Q: What does Boltzmann equation in r2SCAN+rVV10, with Al's mass set to 69.7 give for Al₄GeSb₂Te [I4̄2m] (temperature: 300, mass of: Al, mass: 69.7)?
A: The average lattice thermal conductivity at 300 K (BTE, r2SCAN) with the atomic mass of one element changed is 17.43 W m⁻¹ K⁻¹, the phonon thermal conductivity κph in the highest-κ direction at 300 K, from the Boltzmann equation with r2SCAN and a modified mass for one element is 17.72 W m⁻¹ K⁻¹, the minimum over directions of the lattice thermal conductivity κl at 300 K from r2SCAN Boltzmann transport with mass substitution on one element is 16.85 W m⁻¹ K⁻¹, the ratio of κph along the most conductive direction to that along the least conductive at 300 K with one element assigned a different mass (Boltzmann transport, r²SCAN meta-GGA) is 1.05, the κ_lat (avg., isotopically pure, 300 K, r2SCAN-BTE, mass of one element modified) is 17.71 W m⁻¹ K⁻¹ and the mean relative phonon linewidth at 300 K (BTE, r2SCAN, one element's mass changed) is 0.61 %.

Q: What does r2SCAN give for K₃NaCr₂O₈ [C2/c]?
A: The E_form is -2.14 eV/atom.

Task: estimate the strained cells' stresses (r2SCAN+rVV10) result for MgHg₃S₄ [I4̄2m] (temperature: 900, bands: hse06, carriers: electrons, doping: 19).
Answer: input longitudinal modulus for the AMSET calculation 81 GPa

Task: estimate the DD-r2SCANH with spin-orbit coupling result for Rb₂Pd₃S₄ [Fmmm].
Answer: DD-r2SCANH minimum direct gap minus fundamental gap 0.14 eV

Q: What does HSE06 give for K₂S₃ [Cmc2₁]?
A: The calculated bandgap is 2.36 eV.

Q: What does r2SCAN+rVV10 give for Cd₄ZnSe₅ [I4̄]?
A: The cell volume per atom is 27.1 Å³ per atom.

Task: estimate the r2SCAN result for Sr₄BiO₇ [P2₁] (remark: the magnetic order is undecided).
Answer: net magnetization 0.08 μB/atom

Task: estimate the r2SCAN result for the (100) face of GaAlSb₂ [P4̄m2].
Answer: γ_surf 0.61 J/m^2